{"compound": "AcPb2NaSe4", "space_group": "#139", "method": "r²SCAN+rVV10", "root-mean-square displacement of Na along one axis at 298 K [Å]": 0.148, "root-mean-square displacement of Pb along one axis at 298 K [Å]": 0.125, "root-mean-square displacement of Ac along one axis at 298 K [Å]": 0.097, "root-mean-square displacement of Se along one axis at 298 K [Å]": 0.112}
{"compound": "AgBiW2O8", "space_group": "I-4", "method": "r2SCAN", "root-mean-square displacement of Ag along one axis at 298 K [Å]": 0.111, "root-mean-square displacement of Bi along one axis at 298 K [Å]": 0.096, "root-mean-square displacement of W along one axis at 298 K [Å]": 0.088, "root-mean-square displacement of O along one axis at 298 K [Å]": 0.113}
{"compound": "NH4BAsO4F", "space_group": "Cc", "method": "r²SCAN+rVV10", "root-mean-square displacement of N along one axis at 298 K [Å]": 0.120, "root-mean-square displacement of H along one axis at 298 K [Å]": 0.186, "root-mean-square displacement of B along one axis at 298 K [Å]": 0.090, "root-mean-square displacement of As along one axis at 298 K [Å]": 0.082, "root-mean-square displacement of O along one axis at 298 K [Å]": 0.104, "root-mean-square displacement of F along one axis at 298 K [Å]": 0.124}
{"compound": "Al2Zn3Te6", "space_group": "#146", "method": "r²SCAN+rVV10", "root-mean-square displacement of Zn along one axis at 298 K [Å]": 0.126, "root-mean-square displacement of Al along one axis at 298 K [Å]": 0.112, "root-mean-square displacement of Te along one axis at 298 K [Å]": 0.108}